Computed values

Task: estimate the r2SCAN meta-GGA result for LiMgScTeO₆ (P1, #1).
Answer: minimum swap energy ΔE_swap over pairs of unlike atoms 0.10 eV

Task: estimate the r2SCAN meta-GGA result for cubic antiperovskite Ca₃BiN (elements: metals).
Answer: minimum swap energy ΔE_swap over pairs of unlike atoms 8.10 eV

Task: estimate the r2SCAN meta-GGA result for ThRu₂Si₂ (I4/mmm, #139) (elements: metals).
Answer: minimum swap energy ΔE_swap over pairs of unlike atoms 3.82 eV

Q: What does r2SCAN meta-GGA give for Na₂NiN (P3̄m1, #164)?
A: The minimum swap energy ΔE_swap over pairs of unlike atoms is 2.52 eV.

Task: estimate the r2SCAN meta-GGA result for BaIrGe (P4/nmm) (elements: metals).
Answer: minimum swap energy ΔE_swap over pairs of unlike atoms 3.72 eV

Task: estimate the r2SCAN meta-GGA result for Hg₃BeS₄ (I4̄2m, #121).
Answer: minimum swap energy ΔE_swap over pairs of unlike atoms 0.46 eV

Q: What does r2SCAN meta-GGA give for OsTeS (P2₁3, #198) (elements: metals)?
A: The minimum swap energy ΔE_swap over pairs of unlike atoms is 4.40 eV.

Task: estimate the r2SCAN+rVV10 result for In₃SbSe₃ (P3m1, #156) (elements: metals).
Answer: minimum swap energy ΔE_swap over pairs of unlike atoms 2.78 eV

Task: estimate the DFT-LDA result for TiTcSi (P6̄2m, #189) (elements: metals).
Answer: minimum swap energy ΔE_swap over pairs of unlike atoms 1.93 eV

Task: estimate the DFT-LDA result for Ir₃Sn₇ (Im3̄m, #229) (elements: metals).
Answer: minimum swap energy ΔE_swap over pairs of unlike atoms 3.66 eV

Q: What does r2SCAN meta-GGA give for ZrCoGe (Pnma, #62) (elements: metals)?
A: The minimum swap energy ΔE_swap over pairs of unlike atoms is 2.53 eV.

Q: What does HSE06 hybrid DFT give for Cs₂Cu₂ThS₄ (Pnnm, #58)?
A: The minimum swap energy ΔE_swap over pairs of unlike atoms is 1.45 eV.